Simulation summary

* Pa$_{4}$S$_{7}$O [P$\bar{4}$3m, No. 215]: MACE-MPA-0 (machine-learned potential) (remark: doubtful: the cell and its end members may not have kept one structure) energy of mixing from PaO2 and PaS2 in the Fm-3m structure 139.1 meV/atom